Calculated properties

An N atom (in C4H13N2OSn; bonded to 2 C and Sn; one of 2 alike) of the adsorbed product of the step O-Sn(NMe2)3* + H2O → O-Sn(NMe2)2(OH)* + HNMe2 (earlier: Sn(NMe2)4 binds at O-H and loses NMe2 as HNMe2) on (101) face of alpha-cristobalite SiO$_{2}$ carrying 4.9 hydroxyls per square nanometre as single silanols (adsorbate coverage of 0.61 per nm²) was studied in r²SCAN ΔSCF on r²SCAN+rVV10 geometries (remark: not checked against measurements; the product may have lower forms), where its core-level N 1s binding-energy shift (relative to N bonded to 2 C and Sn in gaseous Sn(NMe2)4) equals 0.79 eV, its initial-state part of the N 1s shift (relative to N bonded to 2 C and Sn in gaseous Sn(NMe2)4) equals 1.27 eV and its final-state (screening) part of the N 1s shift (relative to N bonded to 2 C and Sn in gaseous Sn(NMe2)4) equals -0.48 eV.